DFT results

Compound	Case	Theory	Remark	Result
O vacancy with added N near the amorphous Al2O3/amorphous InGaZnO4 interface	at a depth of 6.6 Å in amorphous InGaZnO4 from interface 2	HSE06	one site in one model; a lower structure may be missing; the defect moves or rebonds away from this site; includes a wider rearrangement of the stack; an unsure charge correction; not checked against measurements	E_reaction (passivation, N2 reservoir) at EF = E_midgap of amorphous InGaZnO4, negative for exothermic -0.35 eV; ΔE_pass for NH3 → passivated defect + 3/2 H2, EF at midgap of a-InGaZnO4 (negative = exothermic) 0.77 eV
O vacancy with added N near the amorphous SiO2/amorphous InGaZnO4 interface	at a depth of 0.3 Å in amorphous SiO2 from interface 1	HISS	one site in one model; a nearby site is lower; a lower state of another sort isn't counted; the passivant doesn't stay bonded at the defect; includes a wider rearrangement of the stack; an unsure charge correction; its depth differs with its charge; not checked against measurements	E_reaction (passivation, N2 reservoir) at EF = E_midgap of amorphous InGaZnO4, negative for exothermic 0.26 eV; ΔE_pass for NH3 → passivated defect + 3/2 H2, EF at midgap of a-InGaZnO4 (negative = exothermic) 1.49 eV
O vacancy with added N near the amorphous Al2O3/amorphous InGaZn4O7 interface	at a depth of 0.2 Å in amorphous InGaZn4O7 from interface 2	r2SCAN	one site in one model; a lower structure may be missing; includes a wider rearrangement of the stack; not checked against measurements	E_reaction (passivation, N2 reservoir) at EF = E_midgap of amorphous InGaZn4O7, negative for exothermic 1.31 eV; ΔE_pass for NH3 → passivated defect + 3/2 H2, EF at midgap of a-InGaZn4O7 (negative = exothermic) 2.30 eV
O vacancy with added N near the interface of HfO2/SiO2 on Si0.75Ge0.25(001) strained to Si	0.1 Å deep in amorphous SiO2, taking interface 1, its contact with the top (001) face of Si0.75Ge0.25, as the origin	r2SCAN	one site in one model; not checked against measurements	passivation reaction energy relative to N2 molecules, with the Fermi level at Si0.75Ge0.25 midgap (negative if exothermic) -0.90 eV; ΔEr of passivation by NH3 releasing 3/2 H2 (ΔEr < 0 exothermic), EF = midgap of Si0.75Ge0.25 0.09 eV